At the PBEsol ΔSCF on r²SCAN geometries level, Zr on Sc's site next to a vacancy of O in cubic Sc2O3 in Ia-3 (charge -1, on the Sc site with 6 O at 2.08 to 2.16 Å, atom: Sc with 5 O at 2.05 to 2.27 Å, 2.1 Å from the defect) (remark: such values missed their lab check, which had only other elements; less sure, as charge may have moved towards the hole) shows a Sc 2p core-level shift relative to the same site in the perfect crystal of -2.04 eV and a Sc 2p core-level binding energy shift relative to the average over Sc sites in the perfect crystal of -2.06 eV.
According to HSE06 ΔSCF on r²SCAN geometries, Sc on Ga's site next to interstitial Be in wurtzite GaN in P63mc (charge +2, atom: Sc with 4 N at 2.05 to 2.16 Å, part of the defect) (remark: such values missed their lab check, which had only other elements) has a Sc 2p core-level shift with respect to Sc_Ga in the 0 charge state of 1.14 eV.
At the r²SCAN ΔSCF level, the V(O)–Sc(Mg) complex in magnesium oxide in #225 (charge +1, atom: Sc with 5 O at 2.10 Å, part of the defect) (remark: such values missed their lab check, which had only other elements) shows a Sc 2p core-level shift with respect to Sc_Mg in the +1 charge state of -0.81 eV, an initial-state contribution to the Sc 2p core-level shift relative to substitutional Sc on the Mg site in charge state +1 of -0.18 eV and a final-state contribution to the Sc 2p core-level shift relative to Sc on the Mg site in charge state +1 of -0.63 eV.
According to HSE06 ΔSCF on r²SCAN geometries, the Ti(Zr)–Sc(Zr) complex in monoclinic zirconia in #14 (charge -1, atom: Sc with 7 O at 2.06 to 2.31 Å, part of the defect) (remark: such values missed their lab check, which had only other elements) has a Sc 2p core-level shift with respect to Sc_Zr in the -1 charge state of 0.15 eV.
According to PBEsol ΔSCF on r²SCAN geometries, the Sc(Al)–Hf(Al) complex in wurtzite aluminum nitride in #186 (charge +1, atom: Sc with 5 N at 2.02 to 2.81 Å, part of the defect) (remark: such values missed their lab check, which had only other elements) has a Sc 2p core-level shift with respect to Sc_Al in the 0 charge state of 0.49 eV.